Computed values

alpha-cristobalite SiO<sub>2</sub> (101) surface carrying 4.9 × 10¹⁴ single silanols/cm², band of the symmetric Hf-O stretch of OH bonded to two Hf (mixed with the Hf-O stretch of O bonded to two Hf; one mode per cell) at the reacting site after the step Hf-O-H* + Hf(NMe2)4 → Hf-O-Hf(NMe2)3* + HNMe2 (earlier: HfCl4 binds at O-H and loses Cl as HCl, then H2O replaces the grafted group's Cl with OH, releasing HCl (three times)), in-plane cell area of 1.6 nm²
functional: rev-vdW-DF2
remark: the product may have lower forms
mean internuclear distance r of the bonds taking part in the stretch: 2.072 angstrom